Calculated properties

According to HSE06 hybrid DFT, the complex formed by a zinc-site vacancy and a nitrogen atom occupying an oxygen lattice site (V_Zn–N_O) in zinc oxide (charge state -2, total spin 1/2, point group approx. Cs) has an integrated spin density summed over all N sites of 0.90 electrons, an integrated spin density summed over all O sites of 0.06 electrons and an integrated spin density summed over all Zn sites of 0.04 electrons.
According to r2SCAN on HSE06 geometries, the complex formed by a phosphorus atom occupying a silicon lattice site and a phosphorus atom occupying a silicon lattice site (P_Si–P_Si) in β-silicon nitride (spin-1/2 center with charge -1 and roughly C1 symmetry) (remark: this charge is never the stable one) has an integrated spin density summed over all N sites of 0.32 electrons, an integrated spin density summed over all P sites of 0.57 electrons and an integrated spin density summed over all Si sites of 0.11 electrons.
At the r2SCAN on HSE06 geometries level, an oxygen-site vacancy (V_O) in sinoite (disilicon dinitride oxide) (charge state +1, total spin 1/2, point group approx. Cs) (remark: this charge is never the stable one) shows an integrated spin density summed over all N sites of 0.34 electrons, an integrated spin density summed over all O sites of 0.03 electrons and an integrated spin density summed over all Si sites of 0.63 electrons.